DFT results

Formula	System	Theory	Remark	Result
alpha-quartz silica	N_O-P_Si associate, charge 0, atom: O with 1 P at 1.58 Å and 1 Si at 1.65 Å, 1.6 Å from the defect	HSE06 ΔSCF on r2SCAN geometries	such values missed their lab check	core-level O 1s binding-energy shift (relative to the perfect crystal) 0.66 eV
amorphous InGaZnO4 of low density (5.24 g/cm³)	O atom (bonded to 1 In, 1 Ga and 1 Zn at 1.82 to 2.06 Å), defect-free, quenched sample 1	r²SCAN	such values missed their lab check; a learned potential made the glass	quadrupole coupling C_Q of ¹⁷O 5.42 MHz; field-gradient asymmetry η 0.61
amorphous In-Zn-O with In:Zn = 1:3	Zn atom (neighbours O at 1.87, 1.97, 2.07 and 2.20 Å; nearest metal Zn at 2.70 Å; 2.6 Å from the defect) at an O vacancy (charge +2; the missing O was bonded to 1 In and 3 Zn; nearest metals Zn at 1.7 Å, In at 2.0 Å, Zn at 2.6 Å, Zn at 3.1 Å and Zn at 3.2 Å)	LAK on r2SCAN geometries	such values missed their lab check; a learned potential made the glass	quadrupole coupling C_Q of ⁶⁷Zn 35.9 MHz; field-gradient asymmetry η 0.65
hydroxylated β-Ga2O3 substrate, (010) face, OH site density 5.8 nm^-2 (terminal) and 5.8 nm^-2 (bridging)	reaction O-H* + O-Sn(NMe2)3* → (O)2Sn(NMe2)2* + HNMe2 (later ligand exchange; following O-H* + Sn(NMe2)4 → O-Sn(NMe2)3* + HNMe2; the grafted Sn is bonded to one O and one OH of the surface), in-plane supercell area 1.37 nm²	transition-state theory on rev-vdW-DF2//r2SCAN+rVV10	r2SCAN+rVV10 missed its lab check on barriers; a higher saddle may lie on the way; the products lie above the transition state	log10 of the rate constant of crossing the barrier in s⁻¹ (from the start of the path, 100 °C) 10.6; log10 of the rate constant of crossing the barrier in s⁻¹ (from the start of the path, 200 °C) 11.0; log10 of the rate constant of crossing the barrier in s⁻¹ (from the start of the path, 300 °C) 11.3; log10 of the rate constant of crossing the barrier in s⁻¹ (from the start of the path, 400 °C) 11.4
α-alumina	Fe_Al, charge 0, spin 5/2, about C3 symmetry, nucleus: O with 3 Al at 1.85 to 1.97 Å and 1 Fe at 2.07 Å, 2.07 Å from the atom with the most spin, mean of 3 alike	HSE06	-	isotropic ¹⁷O hyperfine coupling a -9.96 MHz; axial ¹⁷O hyperfine coupling b (A∥ = a + 2b) -3.17 MHz; quadrupole coupling eQVzz/h of ¹⁷O 2.40 MHz; field-gradient asymmetry η 0.45; net spin on the atom (in its Voronoi cell) 0.088 electrons; net s spin on the atom (in its PAW sphere) 0.006 electrons
organosilicate glass (SiCOH) with two methyl groups to three Si (modelled as Si27C18O45H54)	reaction Si-CH3 + H2 → Si-H + CH4 of one molecule with one Si-CH3 bond, at one 1.84 Å bond picked for a low product, with the attacked Si bonded to 3 O and 1 C, and the leaving C to 3 H and 1 Si at angles of 107°, 112° and 113° to the bond	transition-state theory on r2SCAN+rVV10	not checked against measurements; the glass is a bond-switching model; other bonds change too; no tunnelling or back reaction	log10 of the prefactor in s⁻¹ (including the zero-point term, 900 °C) 10.2
N atom transfer from adsorbed CH2C(CH)N to the Al-terminated θ-CuAl2(001) surface, leaving CH2CCH*	-	rev-vdW-DF2	this method missed its lab check; the surface itself rearranges	activation barrier from the adsorbed reactant 1.37 eV
unpassivated silicon (100) in the p(2×2) tilted-dimer structure	surface Si atom (bonded to 3 Si, and to C of the adsorbate; 0.3 Å below the adsorbate-free surface's top heavy atom; one of 2 alike) beside intact adsorbed benzotriazole, θ = 0.85 nm⁻²	PBEsol ΔSCF on r2SCAN+rVV10 geometries	its lab check passed, but had no case like this	core-level Si 2p3/2 binding energy (from the vacuum level of the adsorbate-free surface, calibrated to one measured line) 104.52 eV; core-level Si 2p3/2 binding-energy shift (relative to the substrate's own line) 0.18 eV